ordered Hf0.25Zr0.5Ti0.25O2 (I-42m, No. 121) was studied in MACE-MPA-0 (machine-learned potential), where its frequency of the lowest Γ-point optical mode (negative values denote imaginary frequencies) equals 89.10 cm⁻¹.

Within MEAM (force field), α-Ti (+0.5% biaxial strain parallel to (0001)) is found to have a frequency of the lowest Γ-point optical mode (negative values denote imaginary frequencies) of 171.8 cm⁻¹.

Within rev-vdW-DF2, In4Se3S (P3m1) is found to have a calculated minimum direct band gap of 0.316 eV.

CoNiSn2 (Pnnm, No. 58) was studied in PET-OMat-S (machine-learned potential), where its modulus of rigidity (Hill average) equals 44.23 GPa, its polycrystalline Young's modulus (Hill) equals 117.2 GPa, its VRH Poisson's ratio equals 0.325, its aggregate compressional wave velocity V_P equals 4.483 km/s, its polycrystalline shear wave velocity equals 2.281 km/s and its Debye temperature from elastic constants equals 294.0 K.

Within DFT-PBE, HfGe3O8 (Pmmm) is found to have an enthalpy of formation of -2.03 eV atom⁻¹.

Within DFT (LDA), MgCdZnS3 (P3m1, No. 156) is found to have a CBM effective mass of 0.15 m_e.

Within SevenNet-0+D3(BJ) (machine-learned potential), ZrTi3O8 (Cm) (-1.5% biaxial strain in the (010) plane) is found to have an average volume per atom of 12.1 Å3/atom.

L10 NiFe (P4/mmm) (-1.6% uniaxial strain along [001]) was studied in EAM (force field) (remark: without LO-TO splitting), where its maximum zone-center phonon frequency (no LO-TO splitting) equals 302 cm⁻¹.

Within DFT (LDA), ordered In0.5Ga0.5S (P63mc, No. 186) is found to have an average volume per atom of 22.7 Å3/atom.

Within DFT-PBEsol, ordered W0.5Mo0.5C (Pmm2, No. 25) is found to have an enthalpy of formation of -0.23 eV atom⁻¹.

LiPtIn2 (Fm-3m, No. 225) was studied in WC, where its N(E) within ~0.2 eV of E_F equals 0.250 states/eV per atom and its average v_F equals 10.84 10⁵ m/s.

Within DFT-PBEsol, In2AlP2Sb (Imm2, No. 44) (+1.5% biaxial strain parallel to (100)) is found to have an average volume per atom of 27.0 Å3/atom.

AgBiGe2P4 (I-4, No. 82) ((001) plane strained biaxially by +2%, remaining dimensions unchanged) was studied in PBEsol+D3(BJ), where its N(E) within ~0.2 eV of E_F equals 0.165 states/eV per atom.

Within DFT-r2SCAN, BaAuBi (P63/mmc, No. 194) is found to have a modulus of rigidity (Hill average) of 24.15 GPa, a polycrystalline Young's modulus (Hill) of 61.22 GPa, a C11 of 100.2 GPa, a C12 of 47.91 GPa, a C13 of 19.49 GPa and a C33 of 53.21 GPa.

CaMg3H8 (Immm) (at 1.5 GPa) was studied in DFT-PBEsol, where its calculated energy band gap equals 2.42 eV.

Within PET-OMat-S (machine-learned potential), WSnC2 (P3m1, No. 156) is found to have a C11 of 175.4 GPa, a C12 of 99.04 GPa, a C13 of 68.73 GPa, a C33 of 190.2 GPa and a C44 of -2.38 GPa.